Compound	Symmetry	Case	Theory	Remark	Result
α-cristobalite SiO$_{2}$(101) surface with 4.9 single silanol groups per nm²	-	band of the Si-O stretch of OH bonded to Si and Zn (one mode per cell) at the reacting site after the step Zn-O-H* + Hf(NMe2)4 → Zn-O-Hf(NMe2)3* + HNMe2 (earlier: ZnMe2 binds at O-H and loses Me as CH4, then H2O replaces the grafted group's Me with OH, releasing CH4), A$_{cell}$ = 1.6 nm²	PBEsol	the product may have lower forms	mean length of the bonds involved in the stretch 1.676 Å
2-atom niobium cluster on the bare (0001) face of β-Si$_{3}$N$_{4}$	-	most stable cluster geometry obtained, surface reaction not included	r²SCAN+rVV10	this method missed its lab check; an atom lies within the surface; the surface is metastable, as it has a lower form	energy per metal atom referenced to the bulk phase of the metal 0.15 eV; average binding energy per atom of the supported cluster, free-atom reference (positive = bound) 6.61 eV
WO$_{3}$	P2$_{1}$/c	substitutional Rh on the W site	r²SCAN	this charge state isn't settled	rhodium Bader net charge at a total defect charge of +3 1.98 e
Rh	Fm$\bar{3}$m	randomly placed Ti atoms on Rh sites, 2.9 defects per 100 lattice sites	LDA on PBEsol geometries	-	density of states at the Fermi level 1.2 states/(eV atom)
clean (010) surface of β-Ga$_{2}$O$_{3}$	-	Ti atom (in Cl3Ti; bonded to 3 Cl, and to 2 O of the surface) of the adsorbed product of the step TiCl4 → TiCl3* + Cl*, 0.73 nm⁻² coverage	PBEsol ΔSCF on r²SCAN+rVV10 geometries	its lab check passed, but had no case like this; the surface is metastable, as it has a lower form; its calibration, in a metal, may not carry over; the product may have lower forms; less sure, as electrons probably drifted into a level that the hole pulls down; less sure for a transition metal in a compound	binding energy E$_{b}$ of the titanium 2p3/2 level with respect to the vacuum level of the surface without adsorbates (calibrated to one measured line) 463.32 eV
GaN	P6$_{3}$mc	In on Ga's site at the perfect basal screw dislocation, Burgers vector 1/3⟨11-20⟩, line along ⟨11-20⟩, core structure: shuffle set, in the middle of a six-membered ring, one defect per 12.7 Å of line	r²SCAN	-	distance between indium and its closest atom in the bulk, charge 0 2.11 Å; q_Löwdin(In), bulk, defect charge 0 0.99 e; relaxation volume in the bulk, charge state 0 7.5 Å3
RhSi	Pnma	substitutional Pt on the Si site, Δμ$_{i}$ ≤ 0 and vacancy E$_{f}$ ≥ 0 as the only bounds on the rich limits, no limits from other compounds	RPBE on r²SCAN geometries	not checked against measurements	defect formation energy of dissolved Pt, Rh-rich chemical potentials, bulk Pt reference 1.23 eV; defect formation energy of dissolved Pt, Si-rich chemical potentials, bulk Pt reference 2.82 eV
HfOsGe	P$\bar{6}$2m	-	PBEsol	not checked against measurements; the lattice has imaginary phonons at 295 K in one or more functionals	areal ballistic conductance for transport normal to the (0001) plane 0.765 ×10¹⁵ S/m²; areal ballistic conductance for transport normal to the (10$\bar{1}$0) plane 0.239 ×10¹⁵ S/m²; areal ballistic conductance for transport normal to the (11$\bar{2}$0) plane 0.237 ×10¹⁵ S/m²; areal ballistic conductance for transport normal to the (10$\bar{1}$1) plane 0.667 ×10¹⁵ S/m²; orientation-averaged ballistic conductance per unit area 0.478 ×10¹⁵ S/m²